Q: What does HSE06 + spin-orbit coupling give for electron carriers in BaCuScSe3 [Cmcm, #63]?
A: The Seebeck coefficient at 900 K and a carrier concentration of 1e+18 cm⁻³ is -584 μV/K, the Seebeck coefficient at 900 K and a carrier concentration of 1e+19 cm⁻³ is -387 μV/K, the Seebeck coefficient at 900 K and a carrier concentration of 1e+20 cm⁻³ is -199 μV/K and the Seebeck coefficient at 900 K and a carrier concentration of 1e+21 cm⁻³ is -68 μV/K.

Task: estimate the r2SCAN + spin-orbit coupling result for holes in La4Ge3 [I-43d] (remark: The undoped crystal's own electrons and holes change the coefficient by 10 μV/K or more up to 10¹⁹ per cm³ at 300 K, up to 10²⁰ at 600 K and up to 10²⁰ at 900 K, and the second set's often at heavier doping and lower temperature too. Those values, of which some even have their sign reversed, hang on the overlap, and on giving electrons and holes the same relaxation time. r2SCAN can close a real gap. HSE06 gives these bands no gap).
Answer: Seebeck coefficient at 900 K and a carrier concentration of 1e+18 cm⁻³ 41 μV/K, Seebeck coefficient at 900 K and a carrier concentration of 1e+19 cm⁻³ 45 μV/K, Seebeck coefficient at 900 K and a carrier concentration of 1e+20 cm⁻³ 75 μV/K and Seebeck coefficient at 900 K and a carrier concentration of 1e+21 cm⁻³ 80 μV/K

Task: estimate the r2SCAN + spin-orbit coupling result for holes in Sb2F7 [P21/m].
Answer: Seebeck coefficient at 900 K and a carrier concentration of 1e+18 cm⁻³ 772 μV/K, Seebeck coefficient at 900 K and a carrier concentration of 1e+19 cm⁻³ 574 μV/K, Seebeck coefficient at 900 K and a carrier concentration of 1e+20 cm⁻³ 377 μV/K and Seebeck coefficient at 900 K and a carrier concentration of 1e+21 cm⁻³ 190 μV/K

Task: estimate the HSE06 + spin-orbit coupling result for positive charge carriers (holes) in Y4N2Te2Se [C2/m, #12].
Answer: Seebeck coefficient at 900 K and a carrier concentration of 1e+18 cm⁻³ 592 μV/K, Seebeck coefficient at 900 K and a carrier concentration of 1e+19 cm⁻³ 431 μV/K, Seebeck coefficient at 900 K and a carrier concentration of 1e+20 cm⁻³ 238 μV/K and Seebeck coefficient at 900 K and a carrier concentration of 1e+21 cm⁻³ 76 μV/K

Q: What does HSE06 + spin-orbit coupling give for electron carriers in Re4Si7 [Cm, #8]?
A: The Seebeck coefficient at 900 K and a carrier concentration of 1e+18 cm⁻³ is 0 μV/K, the Seebeck coefficient at 900 K and a carrier concentration of 1e+19 cm⁻³ is -85 μV/K, the Seebeck coefficient at 900 K and a carrier concentration of 1e+20 cm⁻³ is -221 μV/K and the Seebeck coefficient at 900 K and a carrier concentration of 1e+21 cm⁻³ is -94 μV/K.

Task: estimate the HSE06 + spin-orbit coupling result for electrons in Ca(OH)2 [C2/c].
Answer: Seebeck coefficient at 900 K and a carrier concentration of 1e+18 cm⁻³ -544 μV/K, Seebeck coefficient at 900 K and a carrier concentration of 1e+19 cm⁻³ -347 μV/K and Seebeck coefficient at 900 K and a carrier concentration of 1e+20 cm⁻³ -164 μV/K

Q: What does HSE06 + spin-orbit coupling give for positive charge carriers (holes) in Ba2MgH6 [P-3m1, #164]?
A: The Seebeck coefficient at 900 K and a carrier concentration of 1e+18 cm⁻³ is 762 μV/K, the Seebeck coefficient at 900 K and a carrier concentration of 1e+19 cm⁻³ is 563 μV/K, the Seebeck coefficient at 900 K and a carrier concentration of 1e+20 cm⁻³ is 365 μV/K and the Seebeck coefficient at 900 K and a carrier concentration of 1e+21 cm⁻³ is 169 μV/K.

Task: estimate the r2SCAN + spin-orbit coupling result for positive charge carriers (holes) in Cu2C3S3 [P-1, #2] (remark: The undoped crystal's own electrons and holes change the coefficient by 10 μV/K or more up to 10²¹ per cm³ at 300 K, up to 10²¹ at 600 K and up to 10²¹ at 900 K, and the second set's often at heavier doping and lower temperature too. Those values, of which some even have their sign reversed, hang on the overlap, and on giving electrons and holes the same relaxation time. r2SCAN can close a real gap. HSE06 gives these bands no gap).
Answer: Seebeck coefficient at 900 K and a carrier concentration of 1e+18 cm⁻³ -35 μV/K, Seebeck coefficient at 900 K and a carrier concentration of 1e+19 cm⁻³ -35 μV/K, Seebeck coefficient at 900 K and a carrier concentration of 1e+20 cm⁻³ -34 μV/K and Seebeck coefficient at 900 K and a carrier concentration of 1e+21 cm⁻³ -17 μV/K

Task: estimate the r2SCAN + spin-orbit coupling result for holes in KNO3 [R3m].
Answer: Seebeck coefficient at 900 K and a carrier concentration of 1e+18 cm⁻³ 819 μV/K, Seebeck coefficient at 900 K and a carrier concentration of 1e+19 cm⁻³ 620 μV/K, Seebeck coefficient at 900 K and a carrier concentration of 1e+20 cm⁻³ 422 μV/K and Seebeck coefficient at 900 K and a carrier concentration of 1e+21 cm⁻³ 226 μV/K

Q: What does r2SCAN + spin-orbit coupling give for holes in Li2SnF6 [P42/mnm]?
A: The Seebeck coefficient at 900 K and a carrier concentration of 1e+18 cm⁻³ is 810 μV/K, the Seebeck coefficient at 900 K and a carrier concentration of 1e+19 cm⁻³ is 612 μV/K, the Seebeck coefficient at 900 K and a carrier concentration of 1e+20 cm⁻³ is 414 μV/K and the Seebeck coefficient at 900 K and a carrier concentration of 1e+21 cm⁻³ is 224 μV/K.

Q: What does r2SCAN + spin-orbit coupling give for holes in BaLaAuTe2Se [Cmcm] (remark: The undoped crystal's own electrons and holes change the coefficient by 10 μV/K or more up to 10¹⁸ per cm³ at 900 K, and the second set's often at heavier doping and lower temperature too. Those values hang on the gap, and on giving electrons and holes the same relaxation time. r2SCAN usually makes a gap too narrow. HSE06 gives these bands a gap of 1.31 eV)?
A: The Seebeck coefficient at 900 K and a carrier concentration of 1e+18 cm⁻³ is 595 μV/K, the Seebeck coefficient at 900 K and a carrier concentration of 1e+19 cm⁻³ is 412 μV/K, the Seebeck coefficient at 900 K and a carrier concentration of 1e+20 cm⁻³ is 231 μV/K and the Seebeck coefficient at 900 K and a carrier concentration of 1e+21 cm⁻³ is 100 μV/K.

Task: estimate the r2SCAN + spin-orbit coupling result for electrons in SrTi2O5 [Cmcm].
Answer: Seebeck coefficient at 900 K and a carrier concentration of 1e+18 cm⁻³ -786 μV/K, Seebeck coefficient at 900 K and a carrier concentration of 1e+19 cm⁻³ -588 μV/K, Seebeck coefficient at 900 K and a carrier concentration of 1e+20 cm⁻³ -390 μV/K and Seebeck coefficient at 900 K and a carrier concentration of 1e+21 cm⁻³ -199 μV/K

Q: What does r2SCAN + spin-orbit coupling give for holes in Ba3Ag2S4 [C2/m]?
A: The Seebeck coefficient at 900 K and a carrier concentration of 1e+18 cm⁻³ is 761 μV/K, the Seebeck coefficient at 900 K and a carrier concentration of 1e+19 cm⁻³ is 563 μV/K, the Seebeck coefficient at 900 K and a carrier concentration of 1e+20 cm⁻³ is 366 μV/K and the Seebeck coefficient at 900 K and a carrier concentration of 1e+21 cm⁻³ is 183 μV/K.

Task: estimate the r2SCAN + spin-orbit coupling result for positive charge carriers (holes) in Sr3Ti2O5F4 [I4/mmm, #139].
Answer: Seebeck coefficient at 900 K and a carrier concentration of 1e+18 cm⁻³ 715 μV/K, Seebeck coefficient at 900 K and a carrier concentration of 1e+19 cm⁻³ 516 μV/K, Seebeck coefficient at 900 K and a carrier concentration of 1e+20 cm⁻³ 319 μV/K and Seebeck coefficient at 900 K and a carrier concentration of 1e+21 cm⁻³ 128 μV/K

Task: estimate the HSE06 + spin-orbit coupling result for electron carriers in BiPO4 [P21/m, #11].
Answer: Seebeck coefficient at 900 K and a carrier concentration of 1e+18 cm⁻³ -793 μV/K, Seebeck coefficient at 900 K and a carrier concentration of 1e+19 cm⁻³ -595 μV/K, Seebeck coefficient at 900 K and a carrier concentration of 1e+20 cm⁻³ -397 μV/K and Seebeck coefficient at 900 K and a carrier concentration of 1e+21 cm⁻³ -200 μV/K

Q: What does HSE06 + spin-orbit coupling give for holes in huntite-type YGa3(BO3)4 [R32]?
A: The Seebeck coefficient at 900 K and a carrier concentration of 1e+18 cm⁻³ is 814 μV/K, the Seebeck coefficient at 900 K and a carrier concentration of 1e+19 cm⁻³ is 616 μV/K, the Seebeck coefficient at 900 K and a carrier concentration of 1e+20 cm⁻³ is 418 μV/K and the Seebeck coefficient at 900 K and a carrier concentration of 1e+21 cm⁻³ is 217 μV/K.